Calculated properties

formula; symmetry; case; method; remark; result
Fr2LuAgBr6 (francium lutetium silver bromide); #225; +1.5% strain applied along the [110] axis; PBEsol; -; static dielectric constant 10.8
LiScSTe; #9; -; PBEsol; -; mean atomic volume 27.0 Å^3/atom
RbAu3S2 (rubidium gold sulfide); #164; -; mBEEF; -; mean atomic volume 30.4 Å^3/atom
CuAl2SeTe3; #1; -; HSE06; -; theoretical energy band gap 0.00 eV
Mo-Pt compound MoPt5; #65; -; r2SCAN; -; "calculated density 19.43 g/cm3; average nearest-neighbor distance 2.731 angstrom; a-axis lattice constant 3.902 angstrom; b-axis lattice constant 11.87 angstrom; c lattice constant 3.953 angstrom; average distance from the Mo site to its 12 nearest neighbors 2.755 angstrom"
YPdZnGe2 (yttrium palladium zinc germanide); #119; in the YPdZnSi2 lattice; LDA; -; near-Fermi-level density of states (DOS, window half-width ≈ 0.2 eV) 0.189 states/eV per atom
RbIO3; #160; -; LDA; without LO-TO splitting; highest-frequency Γ mode without LO–TO splitting 649 cm^-1
AlLa2Y; I-4m2; -; PET-MAD-S 1.6 (machine-learned potential); without LO-TO splitting; highest-frequency Γ mode without LO–TO splitting 214 cm^-1